First-principles data

free-standing rutile (P42/mnm) SnO₂(110) slab with 6 cation layers, 2×1 cell, bare, doped with 1 Ti for Sn per 43 Å² cell, dopants in the second cation layer
functional: r2SCAN+rVV10
remark: not checked against measurements
solution energy (taking up rutile TiO2 and giving off rutile SnO2): 0.263 eV per Ti
change in the vacuum level difference across the slab relative to the undoped slab (surface closer to the dopants minus surface farther away): 0.15 eV

monoclinic zirconia in P2₁/c, no. 14, substitutional C on the O site, on the O site with 4 Zr neighbours at a mean 2.21 Å, net spin 1 μB at charge +1 and 0 μB at charge 0, in a metastable form at charge +1
functional: HISS
remark: one charge is never the lowest (negative U); the host also self-traps holes; such values missed their lab check
vertical luminescence energy for valence-band hole capture, initial defect charge 0: 2.29 eV
vertical optical ionization energy, hole to the valence band, initial charge state +1: 4.75 eV

a-In-Zn-O (cation ratio In:Zn = 2:1), Zn atom (bonded to 5 O at 1.99 to 2.27 Å), defect-free, quenched sample 4
functional: r2SCAN
remark: such values missed their lab check; a learned potential made the glass
⁶⁷Zn quadrupole coupling C_Q (eQV_zz/h): 14.2 MHz
quadrupole asymmetry parameter η: 0.32

a shorted capacitor of polar (Pca21) ZrO2 (111) between Ru(0001) electrodes, 6 cation planes thick, hcp Ru strained to fit the film, abrupt single-domain model, polarization counted from cubic fluorite, with 1/2 H added for each outermost cation at its top interface, at the bottom electrode
functional: LDA on r2SCAN+rVV10 geometries
remark: the same calculation in r2SCAN+rVV10 missed its lab check; includes any change in the interface's bonding
Φ_n(P away from electrode) − Φ_n(P toward electrode): -0.20 eV

TiN(111), with a full layer of O in the places of the next N, and H on one O in three, surface O atom (bonded to 3 Ti, and to Hf of the adsorbate; 0.2 Å above the adsorbate-free surface's top heavy atom) beside reacted Hf(NMe2)4 (turned into C8H27HfN4 (with H3 from the slab, on O)), coverage 0.62 per nm²
functional: PBEsol ΔSCF on r2SCAN+rVV10 geometries
remark: its lab check passed, but had no case like this; an idealized termination; other products may be lower; the hole is probably overscreened in this small cell
O 1s binding energy (referenced to the Fermi level, calibrated to one measured line): 531.42 eV

4H-silicon carbide in P6₃mc, no. 186, substitutional B on the C site paired with substitutional P on the Si site, 4H polytype, charge +1, spin 1/2, on the quasi-cubic site of C and the quasi-cubic site of Si, about C1 symmetry, nucleus: P with 3 C at 1.82 Å and 1 B at 1.87 Å, part of the defect, 1.87 Å from the atom with the most spin
functional: HSE06
remark: the isotropic part lacks core polarization
³¹P Fermi contact hyperfine constant: -43.8 MHz
³¹P anisotropic hyperfine coupling constant b (A∥ = a + 2b): -1.34 MHz

MFM capacitor at V = 0 (film: Pca21 Hf₀.₅Zr₀.₅O₂ (001), both electrodes: W (110)), 8 cation planes thick, ordered alloy, bcc W strained to fit the film, abrupt single-domain model, polarization counted from cubic fluorite, with 1/2 O removed and 1/2 F added for each outermost cation at its top interface, at the bottom electrode
functional: TASK on r2SCAN+rVV10 geometries
remark: the same calculation in r2SCAN+rVV10 missed its lab check; includes any change in the interface's bonding
Φ_n(P away from electrode) − Φ_n(P toward electrode): -0.49 eV

Sb on B's site beside an adatom of H in free-standing monolayer h-BN
functional: HSE06
remark: depends on the cell's size; not checked against measurements
formation energy when neutral (from solid Sb, H2 gas and α-B): 5.17 eV

Al SIA diffusion along the Σ3(112)[11̄0] STGB of CsCl-type IrAl
functional: r2SCAN
remark: not checked against measurements; a path might leave an antisite behind; may depend on the cell's width
migration barrier in the easiest direction minus the bulk's, plus the segregation energy: -2.56 eV

a-TiSi₂O₆, one Cl2 molecule, at one cell's bottleneck, in a ring of 1 Ti, 5 Si and 6 O atoms, centred 1.86 Å from the nearest atom of the undisturbed glass, closest contact Cl to O 2.69 Å, at the transition state
functional: r2SCAN+rVV10
remark: a learned potential made the glass; for the intact gas, which may also react with the glass
harmonic wavenumber ν̃ of the highest-frequency guest mode in a rigid glass matrix: 520 cm-1
2nd highest harmonic vibrational wavenumber of the guest in the rigid glass: 260 cm-1
3rd highest harmonic frequency from the guest-only partial Hessian: 240 cm-1
4th highest harmonic vibrational wavenumber of the guest in the rigid glass: 220 cm-1
5th highest harmonic vibrational wavenumber of the guest in the rigid glass: 90 cm-1

rutile germanium dioxide in P4₂/mnm, no. 136, substitutional Mo on the Ge site, charge 0, spin 1, about D2h symmetry, nucleus: O with 2 Ge at 1.87 Å and 1 Mo at 1.97 Å, 1.97 Å from the atom with the most spin, mean of 2 alike
functional: r2SCAN on HSE06 geometries
C_Q(¹⁷O): 4.75 MHz
Voronoi atomic spin population ρ: 0.019 electrons

gaseous CuCp(C2H4), name: (cyclopentadienyl)(ethylene)copper
functional: G0W0@ωB97X-D3(BJ)//ωB97X-D3(BJ)
remark: not checked against measurements
ionisation energy of occupied level 1, counted from the highest, degenerate levels grouped: 7.5 eV
ionisation energy of occupied level 2, counted from the highest, degenerate levels grouped: 7.7 eV
ionisation energy of occupied level 3, counted from the highest, degenerate levels grouped: 9.5 eV
ionisation energy of occupied level 4, counted from the highest, degenerate levels grouped: 9.9 eV
ionisation energy of occupied level 5, counted from the highest, degenerate levels grouped: 10.3 eV
ionisation energy of occupied level 6, counted from the highest, degenerate levels grouped: 11.5 eV